DFT results

- Ga3AsSb2 (Cm), neutral H interstitial, 30-atom cell, from the pure elements: PBE (remark: doubtful) defect formation energy 1.01 eV
- SnGe4Si (P3m1): PBEsol shear modulus (Hill average) 40.05 GPa, Young's modulus (Hill average) 99.74 GPa, elastic constant C11 121.7 GPa, elastic constant C12 40.75 GPa, elastic constant C13 31.97 GPa, elastic constant C33 134.6 GPa
- FeNiB2 (P2_1/m), (010)-oriented surface, 7.5 Å film: PBEsol (remark: doubtful) mean distance to the nearest neighbour 1.918 Å, distance between the film's outermost nuclei 5.937 Å, shortest distance between two atoms 1.759 Å
- ZnIn2Te2Se2 (Fmm2): r²SCAN hole mass (harmonic mean over directions) 0.259 m_e, energy of mixing from ZnIn2Se4 and ZnIn2Te4 in the I-42m structure 12.95 meV/atom
- CoNiB2 (Pmn2_1), (100)-oriented surface, 4.5 Å film: PBEsol density of states within about 0.2 eV of the Fermi level 0.633 states/eV per atom
- Ta2AsP (Imm2), (010)-oriented surface, 6.8 Å film: PBE density of states within about 0.2 eV of the Fermi level 0.514 states/eV per atom
- BiSbSe3 (R3m), 2D sheet, 2 layers: PBE+D3(BJ) mean distance to the nearest neighbour 2.860 Å, height between the outermost atoms 16.42 Å, mean spacing of the layers 9.468 Å
- CdHgSTe (R3m), (11-20)-oriented surface, 6.5 Å film: HSE06 electron affinity 4.05 eV
- CeAl3 (cerium trialuminide), (111)-oriented film, about 10 Å thick, with La for the outermost Ce: PBEsol work function 3.21 eV
- Bi2Te2S (R-3m), 2D sheet, 1 layer: PBE0@PBE ionization energy 6.13 eV
- Si6Ge5Sn (P3m1), B substituting for Si (site 3 of 6), 1 in 18: PET-OMat-S (machine-learned potential) substitution energy 0.79 eV
- TiSiO4 (titanium orthosilicate) (Cmmm), (010)-oriented surface, 9.5 Å film: LDA+U (remark: doubtful: it includes the strain energy of another functional's geometry) surface energy 1.69 J/m2